DFT results

formula	symmetry	system	theory	result
CdHgS<sub>2</sub>	-	(100) thin film, approximately 10 Å thick, {110} in cubic notation, with selenium replacing the outermost sulfur	DFT (PBEsol)	mean distance to the nearest neighbour 2.512 Å; height between the outermost atoms 8.993 Å; distance from a replaced site to the nearest atom of the rest of the film 2.551 Å
HfAuCuIn	-	(110) film, about 9 Å thick, with Ag for the outermost Cu	DFT (PBEsol)	mean distance to the nearest neighbour 2.772 Å; height between the outermost atoms 7.791 Å; distance from a replaced site to the nearest atom of the rest of the film 2.852 Å
Cd5S2Te3	Imm2	(100) surface, 6.6 Å film	HSE06 hybrid DFT	mean distance to the nearest neighbour 2.617 Å; distance between the film's outermost nuclei 5.125 Å; shortest distance between two atoms 2.478 Å
TaWMoSe<sub>6</sub>	Cm	2D form, 2 layers thick	r2SCAN+D3(BJ)	mean distance to the nearest neighbour 2.538 Å; height between the outermost atoms 9.768 Å; mean spacing of the layers 6.406 Å
Cs3TaO4	I-42m	(100) surface, 15.3 Å film	HSE06 hybrid DFT	mean distance to the nearest neighbour 2.253 Å; distance between the film's outermost nuclei 14.00 Å; shortest distance between two atoms 1.849 Å
CuAlSSe	Cc	(010) facet, t<sub>film</sub> = 15.3 Å	HSE06 hybrid DFT	mean distance to the nearest neighbour 2.286 Å; distance between the film's outermost nuclei 14.22 Å; shortest distance between two atoms 2.145 Å
Pu<sub>2</sub>Rh<sub>2</sub>In	P4/mbm	(100) facet, t<sub>film</sub> = 11.1 Å	DFT (PBEsol)	mean distance to the nearest neighbour 2.739 Å; distance between the film's outermost nuclei 9.734 Å; shortest distance between two atoms 2.713 Å
LiIO3	P63	(10-10) surface, 4.7 Å film	DFT (PBEsol)	mean distance to the nearest neighbour 1.835 Å; distance between the film's outermost nuclei 3.957 Å; shortest distance between two atoms 1.801 Å
BeZnS<sub>2</sub>	Pmc2<sub>1</sub>	(010) facet, t<sub>film</sub> = 6.3 Å	HSE06 hybrid DFT	mean distance to the nearest neighbour 2.154 Å; distance between the film's outermost nuclei 4.306 Å; shortest distance between two atoms 2.121 Å
IrPd<sub>2</sub>Sn<sub>4</sub>	R-3m	(11-20) facet, t<sub>film</sub> = 10.5 Å	r2SCAN meta-GGA	mean distance to the nearest neighbour 2.646 Å; distance between the film's outermost nuclei 8.907 Å; shortest distance between two atoms 2.608 Å
Y2RhSi2	-	(100) film, about 13 Å thick (on the ordered crystal's own axes), with Sc for the outermost Y	DFT (PBEsol)	mean distance to the nearest neighbour 2.624 Å; height between the outermost atoms 11.76 Å; distance from a replaced site to the nearest atom of the rest of the film 2.786 Å
TiNb<sub>4</sub>	C2/m	(100) facet, t<sub>film</sub> = 13.4 Å	r2SCAN meta-GGA	mean distance to the nearest neighbour 2.756 Å; distance between the film's outermost nuclei 11.92 Å; shortest distance between two atoms 2.725 Å